Computed values

ordered Hf0.5Zr0.5O2 (Pc), W-for-Hf substitution complexed with the O self-interstitial (W_Hf–O_i), polar orthorhombic phase, Hf and Zr in alternate (001) planes, charge 0, at a 3-fold site of O, C1 symmetry, local vibrational mode: the highest of 2, mainly a stretch of W-O by RPBE at r²SCAN's lattice (remark: its lab check passed, but had no case like this) → ω_harm 832 cm^-1
bare α-quartz SiO2(0001), closed by siloxane bridges, band of the rock of CH3 bonded to N (mixed with the antisymmetric N-C stretch of CH3 bonded to N; the 4th highest in wavenumber of 4 such; one mode per cell) at the reacting site after the step SiMe3(NMe2) → SiMe3* + NMe2*, 1.4 nm² per periodic cell by rev-vdW-DF2 (remark: such values missed their lab check in r2SCAN+rVV10; the product may have lower forms) → harmonic vibrational wavenumber ν̃ 1049 cm^-1
Ru(0001) (clean), band of the umbrella of CH3 bonded to Pt (the higher in wavenumber of 2 such; one mode per cell) at the reacting site after the step Pt(MeCp)Me3 → C9H15Pt* + H* (Pt(MeCp)Me3 dissociates at a C-H bond of the ring's methyl), 1.0 nm² per periodic cell by rev-vdW-DF2 (remark: such values missed their lab check in r2SCAN+rVV10; the product may have lower forms) → harmonic vibrational wavenumber ν̃ 1245 cm^-1
β-Si3N4(0001) with 6.0 NH2 and 6.0 NH per nm², band of the antisymmetric N-H stretch of weakly hydrogen-bonded NH2 bonded to Hf and Si (the higher in wavenumber of 2 such; one mode per cell) at the reacting site after the step N-H* + N-Hf(NH2)3* → (N)2Hf(NH2)2* + NH3 (earlier: HfCl4 binds at N-H and loses Cl as HCl, then NH3 replaces the grafted group's Cl with NH2, releasing HCl (three times)), 1.5 nm² cell by PBEsol (remark: such values missed their lab check in r2SCAN+rVV10; the product may have lower forms) → harmonic vibrational wavenumber ν̃ 3470 cm^-1
amorphous HfO2 with a surface OH density of 6.7 nm⁻², band of the bend of OH bonded to two Hf (mixed with the Hf-O stretch of OH bonded to two Hf; the 4th highest in wavenumber of 4 such; one mode per cell) at the reacting site after the step O-H* + HfCl4 → O-HfCl3* + HCl, 1.2 nm² per periodic cell by rev-vdW-DF2 (remark: such values missed their lab check in r2SCAN+rVV10; one small patch, and a learned potential made the glass; the product may have lower forms) → harmonic vibrational wavenumber ν̃ 476 cm^-1
baddeleyite (ZrO2), Mg-for-Zr substitution complexed with a N-for-O substitution (Mg_Zr–N_O), charge +3, at a 3-fold site of O, C1 symmetry, local vibrational mode: the 2nd highest of 3, mainly a stretch of O-N by HSE06 at r²SCAN's lattice (remark: its lab check passed, but had no case like this) → ω_harm 1329 cm^-1
2H-AlN, B-for-Al substitution complexed with the N self-interstitial (B_Al–N_i), charge +3, Cs symmetry, local vibrational mode: the 2nd highest of 5 by PBEsol at r²SCAN's lattice (remark: the structure may be metastable in r2SCAN) → ω_harm 1200 cm^-1
Ir(111), with a quarter layer of O in fcc hollows (2×2), gain peak (mostly the Ir-H stretch of IrH bonded to 9 Ir) in the infrared difference spectrum (after less before, reacting groups only, field normal to the surface, 20 cm-1 line width) of the step Pt(MeCp)Me3 → C9H15Pt* + H* (Pt(MeCp)Me3 dissociates at a C-H bond of the ring's methyl), 1.0 nm² cell by r²SCAN+rVV10 (remark: such values missed their lab check in r2SCAN+rVV10; the product may have lower forms) → harmonic vibrational wavenumber ν̃ 2188 cm^-1
Mo(110) (clean), band of the rock of CH3 bonded to three Mo (the higher in wavenumber of 2 such; one mode per cell) at the reacting site before the step Me* + H* → CH4 (earlier: CH4 dissociates at a bond to H), 1.1 nm² per periodic cell by PBEsol (remark: such values missed their lab check in r2SCAN+rVV10) → harmonic vibrational wavenumber ν̃ 579 cm^-1
zinc-blende SiGe (F-43m), B on Ge's site next to interstitial O, an ordered alloy, charge -1, Cs symmetry, local vibrational mode: the highest of 11, shared by the defect's B and O by HSE06 at r²SCAN's lattice → harmonic mode frequency ω (64-site supercell, Brillouin zone sampled at one point) 1224 cm^-1
hydroxyl-covered (0001) face of alpha-Al2O3 with 15.3 bridged OH groups/nm², band of the Al-O stretch of OH bonded to two Al (mixed with the bend of OH bonded to two Al; 2 modes per cell) at the reacting site before the step O-H* + O-Hf(OH)3* → (O)2Hf(OH)2* + H2O (earlier: HfCl4 binds at O-H and loses Cl as HCl, then H2O replaces the grafted group's Cl with OH, releasing HCl (three times)), 1.4 nm² per periodic cell by r²SCAN+rVV10 (remark: such values missed their lab check in r2SCAN+rVV10; less sure, as it couples to atoms that were held) → intensity-weighted mean harmonic frequency 701 cm^-1, harmonic freq. (deuterated, H → D) 672 cm^-1
amorphous InGaZnO4 with a surface OH density of 6.9 nm⁻², loss peak (mostly the O-H stretch of hydrogen-bonded OH bonded to Ga and In) in the infrared difference spectrum (after less before, reacting groups only, field normal to the surface, 20 cm-1 line width) of the step O-H* + WF6 → O-WF5* + HF, 1.2 nm² per periodic cell by r²SCAN+rVV10 (remark: such values missed their lab check in r2SCAN+rVV10; one small patch, and a learned potential made the glass; the product may have lower forms) → harmonic vibrational wavenumber ν̃ 3369 cm^-1
α-GaN, Mg-for-Ga substitution complexed with a Si-for-Ga substitution (Mg_Ga–Si_Ga), charge 0, C1 symmetry, local vibrational mode: the highest of 9, mainly a stretch of N-Si by HSE06 at r²SCAN's lattice → ω_harm 842 cm^-1
zinc blende AlAs, Be-for-Al substitution complexed with an As vacancy (Be_Al–V_As), charge -1, Cs symmetry, local vibrational mode: the highest of 3 by HSE06 at r²SCAN's lattice → harmonic mode frequency ω (64-site supercell, Brillouin zone sampled at one point) 565 cm^-1
α-Ge, substitutional Al complexed with the H interstitial (Al_Ge–H_i), at the measured lattice, charge 0, Cs symmetry, local vibrational mode: the highest of 5, an asymmetric Ge-H-Al stretch by RPBE (remark: the cell may be too small; rough, as the stretch pulls hard on its neighbours) → harmonic mode frequency ω (64-site supercell, Brillouin zone sampled at one point) 1850 cm^-1
B4 ZnO, Li-for-Zn substitution complexed with the Li interstitial (Li_Zn–Li_i), charge 0, Cs symmetry, local vibrational mode: the 2nd highest of 8, shared by the defect's Li and Li by PBEsol at r²SCAN's lattice (remark: its lab check passed, but had no case like this; the structure may be metastable in r2SCAN) → ω_harm 633 cm^-1